Computed values

| Formula | Symmetry | Case | Functional | Remark | Result | measured |
|---|---|---|---|---|---|---|
| Hf2W2C3 | C2/m, No. 12 | - | MACE-MPA-0 (machine-learned potential) | without LO-TO splitting | highest phonon wavenumber at q = 0 (without LO–TO splitting) 666 1/cm | - |
| Mo2TiPtSe8 | P2/m, No. 10 | at a pressure of 2 GPa | GFN1-xTB (tight binding) | doubtful: it relaxed to a cell whose proportions differ from the given one's by over 8% | D(E) averaged from about 0.4 eV below to about 0.4 eV above EF 1.102 states/eV per atom | - |
| MnFeCo3Ni3 | Cccm, No. 66 | (001) plane strained biaxially by -1% | PBEsol | - | D(E) averaged from about 0.4 eV below to about 0.4 eV above EF 1.247 states/eV per atom; spin polarisation of the electronic states near the Fermi level -2.92 %; maximum atom-resolved spin moment 2.619 μB; E(ε) − E(0) 1.583 meV per atom; average in-plane stress (tensile positive) -2.658 GPa | - |
| ZnGa2SnO6 | R3 | +1% uniaxial strain along [11-20] | r2SCAN | - | volume per atom 11 Å³ per atom | - |
| FeCo7 | Fm-3m, No. 225 | (001) plane strained biaxially by -2% | CHGNet 0.3.0 (machine-learned potential) | - | E(ε) − E(0) 2.604 meV per atom; average in-plane stress (tensile positive) -2.211 GPa | - |
| HfZr2Ru4Ge4 | Immm, No. 71 | - | PET-OMat-S (machine-learned potential) | - | volume per atom 17 Å³ per atom | - |
| Pd5CdSb | P4/mmm, No. 123 | constrained to the Pd5InSb lattice | HSE06 | - | D(E) averaged from about 0.2 eV below to about 0.2 eV above EF 0.235 states/eV per atom | - |
| GdPdGe | P-62m, No. 189 | - | PBEsol | - | net spin moment 2.4 μ_B/atom | - |
| Ga2NSb | P3m1 | at 5 GPa | PET-OMat-S (machine-learned potential) | - | wavenumber of the lowest-lying optical phonon at the Brillouin zone centre (negative if imaginary) 36.35 1/cm | - |
| Rh2O3(II)-type Fe2O3 | - | +1% strain along the [100] axis, no transverse cell relaxation | r2SCAN | - | maximum atom-resolved spin moment 4.176 μB; E(ε) − E(0) 0.758 meV per atom; σ (uniaxial, tension positive) 2.923 GPa | unstrained Fe2O3 (α, corundum, R-3c): ordered moment 5 μB (for Fe, approximate, neutron diffraction) |
| LaGaTeSe | Pm | - | HSE06 | - | E_f -1.4 eV per atom | - |
| C9H5N | P-1 | +1.5% biaxial strain in the (001) plane | non-SCC DFTB+LJ (tight binding) | - | calculated minimum vertical band gap 3.953 eV | - |